First-principles data

formula; symmetry; case; method; remark; result
gamma-TiAl; P4/mmm; (100) top surface, current along [010], single crystal with fully diffuse surfaces; r²SCAN + a Boltzmann size-effect model; "not checked against measurements; its bulk resistivity comes from a calculation that missed its lab check"; "square-wire resistivity at 295 K (5 nm wide) 27.0 μΩ cm; square-wire resistivity at 295 K (10 nm wide) 20.5 μΩ cm; square-wire resistivity at 295 K (20 nm wide) 17.2 μΩ cm"
beta-MgPd3; Pm-3m; (001) top surface, current along [100], single crystal with fully diffuse surfaces; r²SCAN + a Boltzmann size-effect model; "not checked against measurements; its bulk resistivity comes from a calculation that missed its lab check"; "square-wire resistivity at 295 K (5 nm wide) 26.7 μΩ cm; square-wire resistivity at 295 K (10 nm wide) 18.0 μΩ cm; square-wire resistivity at 295 K (20 nm wide) 13.1 μΩ cm"
MgAlSi; Pnma; (100) top surface, current in that plane and perpendicular to [010], single crystal with fully diffuse surfaces; r²SCAN + a Boltzmann size-effect model; "not checked against measurements; its bulk resistivity comes from a calculation that missed its lab check"; "square-wire resistivity at 295 K (5 nm wide) 34.4 μΩ cm; square-wire resistivity at 295 K (10 nm wide) 23.0 μΩ cm; square-wire resistivity at 295 K (20 nm wide) 16.7 μΩ cm"
Li1 Pt1; #187; averaged over orientations, single crystal with fully diffuse surfaces; r²SCAN + a Boltzmann size-effect model; "not checked against measurements; its bulk resistivity comes from a calculation that missed its lab check"; "square-wire resistivity at 295 K (5 nm wide) 40.9 μΩ cm; square-wire resistivity at 295 K (10 nm wide) 23.5 μΩ cm; square-wire resistivity at 295 K (20 nm wide) 14.7 μΩ cm; square-wire resistivity at 295 K (50 nm wide) 9.40 μΩ cm"
Ni2 Si2 Zr1; #139; averaged over orientations, single crystal with fully diffuse surfaces; r²SCAN with spin–orbit coupling + a Boltzmann size-effect model; "not checked against measurements; its bulk resistivity comes from a calculation that missed its lab check"; "square-wire resistivity at 295 K (5 nm wide) 33.9 μΩ cm; square-wire resistivity at 295 K (10 nm wide) 23.6 μΩ cm; square-wire resistivity at 295 K (20 nm wide) 18.3 μΩ cm; square-wire resistivity at 295 K (50 nm wide) 15.3 μΩ cm"
NbS; P-6m2; averaged over orientations, single crystal with fully diffuse surfaces; r²SCAN + a Boltzmann size-effect model; "not checked against measurements; its bulk resistivity comes from a calculation that missed its lab check"; "square-wire resistivity at 295 K (5 nm wide) 36.6 μΩ cm; square-wire resistivity at 295 K (10 nm wide) 27.8 μΩ cm; square-wire resistivity at 295 K (20 nm wide) 23.6 μΩ cm; square-wire resistivity at 295 K (50 nm wide) 21.2 μΩ cm"
α-WSi2; -; (101) top surface, current in that plane and perpendicular to [010], single crystal with fully diffuse surfaces; r²SCAN + a Boltzmann size-effect model; "not checked against measurements; its bulk resistivity comes from a calculation that missed its lab check"; "square-wire resistivity at 295 K (5 nm wide) 81.8 μΩ cm; square-wire resistivity at 295 K (10 nm wide) 46.3 μΩ cm; square-wire resistivity at 295 K (20 nm wide) 28.0 μΩ cm"
L12 Al3Sc; #221; (001) top surface, current in that plane and perpendicular to [100], single crystal with fully diffuse surfaces; r²SCAN + a Boltzmann size-effect model; "not checked against measurements; its bulk resistivity comes from a calculation that missed its lab check"; "square-wire resistivity at 295 K (5 nm wide) 38.4 μΩ cm; square-wire resistivity at 295 K (10 nm wide) 22.0 μΩ cm; square-wire resistivity at 295 K (20 nm wide) 13.8 μΩ cm"